DFT results

With HSE06, we obtain for C on O's site in wurtzite ZnO (space group P63mc) (charge -1, spin 1/2, about C1 symmetry, nucleus: Zn with 1 C at 1.95 Å and 3 O at 1.99 to 2.03 Å, 1.95 Å from the atom with the most spin) a quadrupole coupling eQVzz/h of ⁶⁷Zn of -19.9 MHz, a field-gradient asymmetry η of 0.21, a net spin on the atom (in its Voronoi cell) of 0.050 electrons, a net s spin on the atom (in its PAW sphere) of 0.011 electrons, a net p spin on the atom (in its PAW sphere) of 0.018 electrons and a net d spin on the atom (in its PAW sphere) of 0.020 electrons.